Computed values

formula & symmetry & system & theory & remark & result \\
\hline
H$_2$O$_2$ on clean monoclinic HfO$_2$(001) & - & coverage 0.95 per nm², reacted: split into O2H (on Hf) and H (on O), 1 O-H bond opened & r2SCAN+rVV10 & the surface is metastable, as it has a lower form; other products may be lower & adsorption energy of the reacted state relative to the gas-phase molecule (negative if exothermic) -3.33 eV \\
a-In-Ga-O (cation ratio In:Ga = 1:2) & - & O atom (neighbours Ga at 1.90 Å (which has 3 O), Ga at 1.91 Å (5 O), In at 2.14 Å (6 O); 2.98 Å from the defect) at an O vacancy holding one H (charge -1; as H on metal; the missing O was bonded to 3 Ga; nearest metals Ga at 1.9 Å, Ga at 2.2 Å, Ga at 2.5 Å, Ga at 2.5 Å and Ga at 2.9 Å) & r2SCAN ΔSCF & not checked against measurements; a learned potential made the glass; metals trap two of the electrons, and in HSE06 such forms are almost never as stable as charge +1; includes a lasting rearrangement of the glass; without the cell's charged background, about 0.2 eV higher per unit of positive charge & ΔBE(O 1s) relative to the O mean in the defect-free film -0.41 eV \\
sphalerite-type ZnS(110) with one H$_2$S for each top-layer Zn, one third of them dissociated into SH and H & - & surface S atom (bonded to 2 H and Zn; donating an H bond to Cl, donating an H bond to S; level with the adsorbate-free surface's top heavy atom) beside reacted HCl (split into Cl (on Zn) and H (on S)), adsorption density 0.82 nm⁻² & r2SCAN ΔSCF on r2SCAN+rVV10 geometries & its lab check passed, but had no case like this; the surface is metastable, as it has a lower form; other products may be lower & S 2p3/2 binding energy (referenced to the vacuum level of the adsorbate-free surface, calibrated to one measured line) 168.66 eV; S 2p3/2 core-level shift with respect to the substrate line 2.29 eV; initial-state contribution to the S 2p3/2 core-level shift relative to the substrate peak 1.30 eV; S 2p3/2 final-state shift vs. the substrate line 0.99 eV \\
SiHCl$_3$* → SiHCl$_2$* + Cl* on the Si-terminated tetragonal MoSi$_2$(112) surface with 4.0 N(CH$_3$)$_2$/nm² preadsorbed & - & slab cell with a surface area of 1.24 nm² & harmonic transition-state theory on RPBE//rev-vdW-DF2 & the barrier may be too low, as DFT didn't follow the whole path & log10 k$_b$ (s⁻¹ per site, unit coverages) at 300 °C 11.2; log₁₀ of the reaction probability per gas-surface collision at 300 °C, without blocking by the layer -16.5 \\
zinc-blende GaP & F-43m & Rh on Ga's site, net spin 3 μB at charge -1 and 2 μB at charge -2 & HSE06 + one-dimensional multiphonon theory & from an extrapolated curve; such values missed their lab check badly, and real capture can be far faster & direct nonradiative multiphonon electron capture cross section at T = 300 K, initial charge state -1 1e-17 cm²; direct nonradiative multiphonon electron capture cross section at T = 150 K, initial charge state -1 7.2e-19 cm²; direct nonradiative multiphonon electron capture cross section at T = 450 K, initial charge state -1 3.7e-17 cm²; direct multiphonon rate coefficient for electron capture at T = 300 K into the defect with initial charge q = -1 1.9e-10 cm³/s; activation energy of the electron capture cross-section near 300 K, charge state -1 0.09 eV \\
amorphous In-Ga-Zn oxide (In:Ga:Zn = 1:3:6) & - & Zn atom (bonded to 3 O at 1.84 to 1.93 Å), defect-free, quenched sample 8 & r2SCAN meta-GGA & such values missed their lab check; a learned potential made the glass & C_Q(⁶⁷Zn) 52.4 MHz; electric-field-gradient (EFG) asymmetry η 0.31 \\
α-cristobalite SiO$_2$(101) with a single-silanol density of 4.9 nm⁻² & - & reaction Sn-O-H* + GaMe3 → Sn-O-GaMe2* + CH4 (next cycle's ligand exchange; following O-H* + SnCl4 → O-SnCl3* + HCl and then O-SnCl3* + H2O → O-SnCl2(OH)* + HCl and then O-SnCl2(OH)* + H2O → O-SnCl(OH)2* + HCl and then O-SnCl(OH)2* + H2O → O-Sn(OH)3* + HCl; the grafted Sn is bonded to one O and one OH of the surface), A$_{cell}$ = 1.63 nm² & transition-state theory on r2SCAN+rVV10 & this method missed its lab check on barriers; the starting surface has a lower form & log10 of the first-order rate constant in s⁻¹ for barrier crossing from the adsorbed state at 400 °C 7.2 \\
reactant complex of the gas-phase ligand exchange Co(tmeda)Cl2 + AlH(CH3)2 → CoH(tmeda)Cl + Al(CH3)2Cl & - & quartet; tmeda: tetramethylethylenediamine & r2SCAN-D4//ωB97X-D3(BJ) & not checked against measurements & H − H(separated reactants) at 298 K -93.4 kJ mol⁻¹ \\
the reaction SiH2I2* → SiHI2* + H* on Ni/Si-terminated NiSi(111) precovered with 1.3 iPr-amd per nm² & - & 1.54 nm² cell, iPr-amd: N,N'-diisopropylacetamidinate & optB88-vdW//rev-vdW-DF2 & the same calculation in rev-vdW-DF2 missed its lab check on clean surfaces' barriers; an adsorbed state may be short-lived & intrinsic activation energy of the surface step, from the adsorbed reactant 0.24 eV \\
the aqueous cleavage of the Si-O bond of Si(OH)3-OSi(OH)3 (a cluster model of SiO2) by HF & - & 2 further explicit waters, etchant at 1 mol/L, an alternative to the lowest path found, associative path & r2SCAN-D4/SMD//B3LYP-D4 & this method missed its lab check & Gibbs free energy of activation ΔG‡ at 25 °C for the greatest climb from the reactants or any previously reached minimum 55.9 kJ mol⁻¹ \\
alpha-aluminum oxide & R$\bar{3}$c, No. 167 & complex of Ga substituting for Al and an interstitial H atom (Ga$_{Al}$–H$_{i}$), total magnetic moment 1 μB for q = -2 and 0 μB for q = -3, metastable configuration at q = -3 & HISS & the pair isn't bound at some charges; such barriers missed their lab check, and real ones can be far lower & classical barrier for electron capture at charge state -2 (configuration-coordinate diagram) 0.15 eV; Marcus electron-capture barrier, q = -2 0.14 eV \\
LaF$_3$(0001) slab & - & reaction La* + 3 F* + 3 Htfac(g) → La vacancy + La(tfac)3(g) + 3 HF(g) (tfac = trifluoroacetylacetonate) at a top La atom (originally bonded to 9 F), 1.33 nm² slab cell & r2SCAN+rVV10 & this method missed its lab check on which materials etch & overall energy of reaction per atom etched 5.44 eV \\
Ga$_2$O$_3$ in the amorphous state & - & O atom (bonded to 2 Ga; to 3 Ga without the defect; 3.41 Å from the defect) at an O vacancy (charge 0; the missing O was bonded to 4 Ga; nearest metals Ga at 1.2 Å, Ga at 1.7 Å, Ga at 2.2 Å, Ga at 2.5 Å and Ga at 3.5 Å) & r2SCAN meta-GGA & such values missed their lab check; a learned potential made the glass & ¹⁷O C_Q 5.26 MHz; electric-field-gradient (EFG) asymmetry η 0.18 \\
bare non-crystalline InGaZnO$_4$ & - & one impact of a neutral 15 eV Ar atom, incident along the normal, aimed at a point 0.1 Å from the middle of the widest gap between the top atoms, trajectory axis 1.13 Å from O sitting 1.8 Å below the top and 1.83 Å from Zn sitting 2.4 Å below the top, slab temperature 0 K, depth below the host's uppermost atom (above it counts as negative) & r2SCAN molecular dynamics & one trajectory, not a mean; a learned potential made the glass & nearest-neighbor distance of the projectile at t = 1.3 fs 3.33 Å; nearest-neighbor distance of the projectile at t = 8.9 fs 2.73 Å; nearest-neighbor distance of the projectile at t = 16.7 fs 2.18 Å; nearest-neighbor distance of the projectile at t = 25.1 fs 1.90 Å; nearest-neighbor distance of the projectile at t = 34.9 fs 2.26 Å; nearest-neighbor distance of the projectile at t = 46.1 fs 2.02 Å \\
gas-phase oxidative addition Rh(acac)(cod) + N2H4 → Rh(acac)(NH2)2(cod) & - & acac: acetylacetonate, cod: 1,5-cyclooctadiene & ωB97X-D3(BJ) & - & reaction entropy ΔS$_r$ (298 K, 1 bar) -169.8 J/(mol K); change in zero-point energy on reaction 1.8 kJ mol⁻¹ \\
aluminum nitride & - & vanadium substituting for Al, minimum-energy configuration at every charge state & DD-r2SCAN & not checked against measurements & defect relaxation volume in charge state +2 at E$_F$ = E$_{VBM}$ 1.1 Å^3; relaxation volume of the defect with charge +2, electron chemical potential at the CBM 15.1 Å^3; rate of change of the formation energy with equibiaxial tensile strain in (001), charge +2, Fermi level at the top of the valence band 158 meV/%; strain coefficient of the formation energy for uniaxial stress along [100], tension positive, charge state q = +2, E$_F$ = VBM 56 meV/% \\
aqueous cleavage of the Si-C bond of SiF$_3$-C$_2$H$_5$ (a cluster model of a low-k film, as made or after a plasma) by OH⁻ & - & 3 extra explicit H2O, [etchant] = 1 M, associative pathway & DLPNO-CCSD(T)/CBS//B3LYP-D4 plus ωB97M-V/SMD solvation & this method missed its lab check & Gibbs free energy of activation ΔG‡ at 25 °C for the greatest climb from the reactants or any previously reached minimum 149.6 kJ mol⁻¹; log10 of the Eyring rate constant per bond (s⁻¹) at 25 °C and 1 M etchant -13.4 \\
bare Cu(110) & - & ordered monolayer of the thiol C6H6S (R-SH → RS* + ½ H2, R = phenyl), 4.46 molecules per nm², 2 per cell & BEEF-vdW on rev-vdW-DF2 geometries & this kind of calculation missed its lab check; without the metal adatoms that real thiolates bind; such changes were mostly too negative; a thicker slab binds a little more weakly & work function shift relative to the uncoated surface -0.49 eV \\
bare Mo(110) & - & O atom (bonded to C, and to 2 Mo of the surface) of intact adsorbed HCHO, coverage 0.89 per nm² & r2SCAN ΔSCF on r2SCAN+rVV10 geometries & - & binding energy of the O 1s photoemission line (zero at the Fermi level, calibrated using one measured line) 531.21 eV \\
aqueous reaction of water with the SiO$_2$ model cluster Si(OH)$_2$F-OSiH$_3$ that breaks the Si–O bond & - & +4 explicit H2O, pure H2O, associative & ωB97M-V/SMD//B3LYP-D4 & this method missed its lab check; the change with temperature is unreliable & Gibbs free energy of activation ΔG‡ at 80 °C for the greatest climb from the reactants or any previously reached minimum 67.3 kJ mol⁻¹; log10 of the per-bond transition state theory rate in s⁻¹ at 80 °C in pure H2O 2.9; Gibbs free energy of activation ΔG‡ at 160 °C for the greatest climb from the reactants or any previously reached minimum 84.7 kJ mol⁻¹; log10 of the per-bond transition state theory rate in s⁻¹ at 160 °C in pure H2O 2.7 \\
a-Ga-Zn-O (cation ratio Ga:Zn = 2:1) & - & O atom (bonded to 2 Ga and 1 Zn; 3.67 Å from the defect) at interstitial H (charge -1; as a hydroxyl; nearest metals Ga at 2.4 Å, Ga at 2.5 Å, Ga at 2.6 Å, Ga at 2.8 Å and Zn at 3.0 Å) & r2SCAN meta-GGA & such values missed their lab check; a learned potential made the glass; metals trap two of the electrons; includes a lasting rearrangement of the glass & ¹⁷O C_Q 6.40 MHz; electric-field-gradient (EFG) asymmetry η 0.43 \\
4H-SiC & P63mc & Rh on Si's site, 4H polytype, charge -2, spin 3/2, on the hexagonal site of Si, about C3v symmetry & r2SCAN on HSE06 geometries & - & net unpaired spin on all carbon atoms combined 1.15 electrons; net unpaired spin on all rhodium atoms combined 1.35 electrons; net unpaired spin on all silicon atoms combined 0.50 electrons \\
rutile titania & - & Mn substituting for Ti (Mn$_{Ti}$), charge -1, spin 2, about D2h symmetry, nucleus: Ti with 6 O at 1.89 to 2.00 Å, 2.9 Å from the atom with the most spin, mean of 2 alike & HSE06 hybrid DFT & hardly checked against measurements for such a metal & ⁴⁷Ti Fermi contact term a$_{iso}$ -0.97 MHz; A$_{dip}$(⁴⁷Ti) (A∥ = A$_{iso}$ + 2A_dip) -0.18 MHz \\
a-InGaZnO (In:Ga:Zn = 1:4:1) & - & Zn atom (bonded to 4 O at 1.91 to 2.15 Å), defect-free, melt-quenched sample 8 & HSE06 on r2SCAN geometries & such values missed their lab check; a learned potential made the glass & C_Q(⁶⁷Zn) 35.0 MHz \\